DFT results

K5Ti3O8 [P-1] by r²SCAN+U → formation energy per atom -2.54 eV atom⁻¹
silver tungsten sulfide (Ag₂WS₄) [I-42m] by r2SCAN → high-frequency dielectric constant ε_∞ (r2SCAN) 5.97
hafnium iron cobalt silicide (Hf₂FeCo₂Si) [Cmcm] by r2SCAN (remark: the magnetic order is undecided) → maximum magnetic moment on an individual atom 2.30 μB, volume magnetization μ_0M 0.36 T, magnitude of the spin polarisation P at the Fermi energy 7 %, energy of the lowest non-ferromagnetic order relative to the ferromagnetic state 1.4 meV per magnetic atom
zirconium gallium boride (Zr₅Ga₃B) [P6₃/mcm] by r2SCAN → total magnetic moment per atom 0.00 μB per atom
AgCrOF2 [Pmma] by PBE → V/N 12.1 A^3/atom
SnTi₄B₄S [R3m] by r2SCAN → shear modulus μ 138 GPa, Young's modulus (Y) 329 GPa
rubidium sodium vanadium oxide (RbNa₂VO₄) [Pmn2₁] by r2SCAN → V/N 16.2 A^3/atom
SrSi₂O₂N₂ [P2₁] by PBE → V/N 13.4 A^3/atom
Ti₆RuCu₃ intermetallic [P4mm] by r²SCAN+rVV10 → formation energy per atom -0.24 eV atom⁻¹
rubidium platinum oxide (Rb₂Pt₃O₈) [C2/m] by r2SCAN → formation energy per atom -0.89 eV atom⁻¹
B20 NiSi [P213] by PBE → total magnetic moment per atom 0.00 μB per atom
mercury telluride (Hg₇Te₃) [Cmc2₁], NSP calculation by r2SCAN → computed electronic band gap 0.00 eV